Calculated properties

Li3As (space group P63/mmc) by DFT-LDA -> bulk modulus 40 GPa